{"compound": "Ag4C2S5O", "space_group": "No. 1", "method": "r²SCAN+D4", "remark": "doubtful", "hole conductivity effective mass (directional harmonic mean) [m_e]": 1.139}
{"compound": "Ge3Si2C", "space_group": "No. 156", "method": "DFT-PBEsol", "ΔEf [eV per atom]": 0.34}
{"compound": "PbClI", "space_group": "No. 156", "method": "r²SCAN+rVV10", "lattice parameter along the a axis [Å]": 4.461, "c-axis length [Å]": 6.292, "density [g cm⁻³]": 5.660, "average nearest-neighbor distance [Å]": 3.023, "mean bond length at the I site for 3-fold coordination [Å]": 3.223}
{"compound": "KPF6 (potassium hexafluorophosphate)", "space_group": "No. 148", "method": "DFT (r2SCAN)", "remark": "doubtful: two programs disagree under PBEsol", "total (electronic + ionic) dielectric constant": 4.9}
{"compound": "MoCr2Al", "space_group": "Fm-3m", "method": "DFT (r2SCAN)", "remark": "doubtful", "density of states within about 0.2 eV of the Fermi energy [states/eV per atom]": 0.161, "⟨vF⟩ [10⁵ m/s]": 3.194, "spin polarization near EF [%]": -90.95, "largest single-site spin moment (m_max) [μ_B]": 2.033}
{"compound": "ScZr2N3", "space_group": "P-3m1", "method": "HISS+SOC", "theoretical E_gap [eV]": 0.00}
{"compound": "Ti2NbAlC2", "space_group": "No. 156", "method": "hybrid DFT (HSE06)", "theoretical E_gap [eV]": 0.00}
{"compound": "ZrTe2S6", "space_group": "C2/m", "system": "-1% biaxial strain in the (001) plane", "method": "PET-OMat-S+D3(BJ) (machine-learned potential)", "wavenumber of the lowest-lying optical phonon at the Brillouin zone centre (negative if imaginary) [cm^-1]": 50.90}